First-principles data

| crystal | symmetry | case | functional | density of states within about 0.4 eV of the Fermi energy [states/eV per atom] |
|---|---|---|---|---|
| La2Rh3Ge | P63/mmc | Al replacing Ge, 1 in every 6 substituted | vdW-DF2 | 0.659 |